Compound; Space group; Method; Result
AuGeLa4O; Cmcm, No. 63; DFT-r2SCAN; "unscreened Drude plasma energy 1.86 eV; lowest of the three principal unscreened plasma energies 1.78 eV; lowest plasmon excitation energy 12.02 eV; −ε′/ε″ (633 nm) 0.16; solar absorptance of an opaque sample 48 %; daylight transmission at 10 nm thickness 36 %"
SnTa4; C2/m, No. 12; DFT-r2SCAN; "unscreened Drude plasma energy 2.90 eV; lowest of the three principal unscreened plasma energies 2.60 eV; lowest plasmon excitation energy 19.66 eV; solar absorptance of an opaque sample 42 %; daylight transmission at 10 nm thickness 18 %; spectral width of the hyperbolic regime 0.00 eV"
NP3Se3Y8; R-3m, No. 166; DFT-r2SCAN; "unscreened Drude plasma energy 2.98 eV; lowest of the three principal unscreened plasma energies 2.35 eV; lowest plasmon excitation energy 16.23 eV; solar absorptance of an opaque sample 59 %; daylight transmission at 10 nm thickness 64 %; spectral width of the hyperbolic regime 0.00 eV"
AsPtTe2Y4; P2/m, No. 10; r2SCAN+rVV10; "unscreened Drude plasma energy 2.69 eV; lowest of the three principal unscreened plasma energies 2.30 eV; lowest plasmon excitation energy 14.95 eV; solar absorptance of an opaque sample 62 %; daylight transmission at 10 nm thickness 56 %; spectral width of the hyperbolic regime 0.00 eV"
MoV4W4; I4/mmm, No. 139; DFT-r2SCAN; "unscreened Drude plasma energy 6.22 eV; lowest of the three principal unscreened plasma energies 5.91 eV; lowest plasmon excitation energy 16.02 eV; −ε′/ε″ (633 nm) 0.09; solar absorptance of an opaque sample 35 %; daylight transmission at 10 nm thickness 18 %"
ordered LaGa0.5Al0.5; P4/mmm, No. 123; DFT-r2SCAN; "unscreened Drude plasma energy 3.38 eV; lowest of the three principal unscreened plasma energies 3.22 eV; lowest plasmon excitation energy 12.26 eV; −ε′/ε″ (633 nm) 0.18; solar absorptance of an opaque sample 37 %; daylight transmission at 10 nm thickness 17 %"
Ge3Pd4SbSr2; P-4m2, No. 115; DFT-r2SCAN; "unscreened Drude plasma energy 4.57 eV; lowest of the three principal unscreened plasma energies 2.59 eV; lowest plasmon excitation energy 12.46 eV; −ε′/ε″ (633 nm) 0.79; solar absorptance of an opaque sample 35 %; daylight transmission at 10 nm thickness 41 %"
RuSiSr; P4/nmm, No. 129; DFT-r2SCAN; "unscreened Drude plasma energy 1.76 eV; lowest of the three principal unscreened plasma energies 1.11 eV; lowest plasmon excitation energy 13.28 eV; solar absorptance of an opaque sample 54 %; daylight transmission at 10 nm thickness 48 %; spectral width of the hyperbolic regime 0.00 eV"
AlV3; P4/mmm, No. 123; DFT-r2SCAN; "unscreened Drude plasma energy 2.51 eV; lowest of the three principal unscreened plasma energies 2.27 eV; lowest plasmon excitation energy 18.42 eV; solar absorptance of an opaque sample 44 %; daylight transmission at 10 nm thickness 17 %; spectral width of the hyperbolic regime 0.00 eV"
CuIn2Mg; Cmcm, No. 63; DFT-r2SCAN; "unscreened Drude plasma energy 6.36 eV; lowest of the three principal unscreened plasma energies 5.39 eV; lowest plasmon excitation energy 11.94 eV; −ε′/ε″ (633 nm) 0.50; solar absorptance of an opaque sample 26 %; daylight transmission at 10 nm thickness 12 %"
FeGa3Sr; Pm-3m, No. 221; DFT-r2SCAN; "unscreened Drude plasma energy 2.27 eV; lowest plasmon excitation energy 13.07 eV; solar absorptance of an opaque sample 48 %; daylight transmission at 10 nm thickness 19 %; average interband ε₂ between 800 and 2500 nm 19"
LaPRh2Sn; P4/nmm, No. 129; DFT-r2SCAN; "unscreened Drude plasma energy 3.72 eV; lowest of the three principal unscreened plasma energies 3.27 eV; lowest plasmon excitation energy 15.34 eV; solar absorptance of an opaque sample 48 %; daylight transmission at 10 nm thickness 32 %; spectral width of the hyperbolic regime 0.00 eV"
ScAu3; Pmmn; DFT-r2SCAN; "unscreened Drude plasma energy 4.87 eV; lowest of the three principal unscreened plasma energies 3.98 eV; lowest plasmon excitation energy 11.08 eV; −ε′/ε″ (633 nm) 0.17; solar absorptance of an opaque sample 41 %; daylight transmission at 10 nm thickness 33 %"
BaCaMg2Pd; P4/mmm, No. 123; DFT-r2SCAN; "unscreened Drude plasma energy 3.53 eV; lowest of the three principal unscreened plasma energies 3.47 eV; lowest plasmon excitation energy 9.19 eV; −ε′/ε″ (633 nm) 0.19; solar absorptance of an opaque sample 47 %; daylight transmission at 10 nm thickness 39 %"
Al5CuIrSr; Imm2, No. 44; DFT-r2SCAN; "unscreened Drude plasma energy 4.50 eV; lowest of the three principal unscreened plasma energies 3.95 eV; lowest plasmon excitation energy 14.91 eV; −ε′/ε″ (633 nm) 0.27; solar absorptance of an opaque sample 38 %; daylight transmission at 10 nm thickness 24 %"
Mn5NiS8; F-43m, No. 216; DFT-r2SCAN; "unscreened Drude plasma energy 1.96 eV; lowest plasmon excitation energy 20.42 eV; solar absorptance of an opaque sample 61 %; daylight transmission at 10 nm thickness 44 %; average interband ε₂ between 800 and 2500 nm 16"
Cu3La2RhSn4; P-4m2, No. 115; DFT-r2SCAN; "unscreened Drude plasma energy 4.13 eV; lowest of the three principal unscreened plasma energies 3.25 eV; lowest plasmon excitation energy 12.98 eV; −ε′/ε″ (633 nm) 0.26; solar absorptance of an opaque sample 41 %; daylight transmission at 10 nm thickness 31 %"
Zr3Ti4As4; Immm; DFT-r2SCAN; "unscreened Drude plasma energy 2.78 eV; lowest of the three principal unscreened plasma energies 2.64 eV; lowest plasmon excitation energy 18.82 eV; solar absorptance of an opaque sample 47 %; daylight transmission at 10 nm thickness 26 %; spectral width of the hyperbolic regime 0.00 eV"
MnCo; Imma; DFT-r2SCAN; "unscreened Drude plasma energy 5.17 eV; lowest of the three principal unscreened plasma energies 5.02 eV; lowest plasmon excitation energy 15.37 eV; solar absorptance of an opaque sample 44 %; daylight transmission at 10 nm thickness 26 %; spectral width of the hyperbolic regime 0.00 eV"
GaNi4Sn; Pmc2_1, No. 26; DFT-r2SCAN; "unscreened Drude plasma energy 3.04 eV; lowest of the three principal unscreened plasma energies 2.42 eV; lowest plasmon excitation energy 16.62 eV; −ε′/ε″ (633 nm) 0.38; solar absorptance of an opaque sample 39 %; daylight transmission at 10 nm thickness 33 %"
CdCsH; Cmcm, No. 63; r2SCAN+rVV10; "unscreened Drude plasma energy 3.44 eV; lowest of the three principal unscreened plasma energies 0.50 eV; lowest plasmon excitation energy 2.63 eV; optical transparency window width ΔE above the plasmon 0.25 eV; solar absorptance of an opaque sample 56 %; daylight transmission at 10 nm thickness 71 %"
AlMoRu2; P4/mmm, No. 123; DFT-r2SCAN; "unscreened Drude plasma energy 5.73 eV; lowest of the three principal unscreened plasma energies 3.11 eV; solar absorptance of an opaque sample 41 %; daylight transmission at 10 nm thickness 15 %; spectral width of the hyperbolic regime 0.26 eV; average interband ε₂ between 800 and 2500 nm 16"
LaNi5Zn7; Imm2, No. 44; DFT-r2SCAN; "unscreened Drude plasma energy 3.75 eV; lowest of the three principal unscreened plasma energies 2.44 eV; lowest plasmon excitation energy 13.19 eV; −ε′/ε″ (633 nm) 0.31; solar absorptance of an opaque sample 34 %; daylight transmission at 10 nm thickness 24 %"
Ag2Bi4LaY; P4mm, No. 99; r2SCAN+rVV10; "unscreened Drude plasma energy 4.43 eV; lowest of the three principal unscreened plasma energies 2.34 eV; lowest plasmon excitation energy 12.50 eV; solar absorptance of an opaque sample 44 %; daylight transmission at 10 nm thickness 22 %; spectral width of the hyperbolic regime 0.04 eV"
Au5PtZn8; I-4, No. 82; DFT-r2SCAN; "unscreened Drude plasma energy 5.94 eV; lowest of the three principal unscreened plasma energies 5.79 eV; lowest plasmon excitation energy 11.70 eV; −ε′/ε″ (633 nm) 1.5; solar absorptance of an opaque sample 19 %; daylight transmission at 10 nm thickness 22 %"
CaLaAgSi3; Fmmm; DFT-r2SCAN; "unscreened Drude plasma energy 3.04 eV; lowest of the three principal unscreened plasma energies 2.21 eV; lowest plasmon excitation energy 13.46 eV; solar absorptance of an opaque sample 54 %; daylight transmission at 10 nm thickness 27 %; spectral width of the hyperbolic regime 0.00 eV"
Cu3MgZn3; P6_3/m, No. 176; DFT-r2SCAN; "unscreened Drude plasma energy 7.24 eV; lowest of the three principal unscreened plasma energies 6.69 eV; lowest plasmon excitation energy 12.24 eV; −ε′/ε″ (633 nm) 2.1; solar absorptance of an opaque sample 23 %; daylight transmission at 10 nm thickness 43 %"
NbSbTi; Pnma, No. 62; DFT-r2SCAN; "unscreened Drude plasma energy 2.78 eV; lowest of the three principal unscreened plasma energies 2.44 eV; lowest plasmon excitation energy 18.84 eV; solar absorptance of an opaque sample 43 %; daylight transmission at 10 nm thickness 22 %; spectral width of the hyperbolic regime 0.00 eV"
CuPt2Sc; Pmmm, No. 47; DFT-r2SCAN; "unscreened Drude plasma energy 5.06 eV; lowest of the three principal unscreened plasma energies 4.42 eV; lowest plasmon excitation energy 12.14 eV; −ε′/ε″ (633 nm) 0.08; solar absorptance of an opaque sample 42 %; daylight transmission at 10 nm thickness 22 %"
LaMg2In2; P4/nmm; DFT-r2SCAN; "unscreened Drude plasma energy 3.76 eV; lowest of the three principal unscreened plasma energies 2.41 eV; lowest plasmon excitation energy 11.42 eV; −ε′/ε″ (633 nm) 0.07; solar absorptance of an opaque sample 41 %; daylight transmission at 10 nm thickness 21 %"
Mn2Ni9Ta; P4/mmm, No. 123; DFT-r2SCAN; "unscreened Drude plasma energy 3.47 eV; lowest of the three principal unscreened plasma energies 2.57 eV; solar absorptance of an opaque sample 38 %; daylight transmission at 10 nm thickness 13 %; spectral width of the hyperbolic regime 0.00 eV; average interband ε₂ between 800 and 2500 nm 48"
Mg6AlSn; P4/mmm; DFT-r2SCAN; "unscreened Drude plasma energy 7.05 eV; lowest of the three principal unscreened plasma energies 6.89 eV; lowest plasmon excitation energy 12.29 eV; −ε′/ε″ (633 nm) 0.78; solar absorptance of an opaque sample 22 %; daylight transmission at 10 nm thickness 13 %"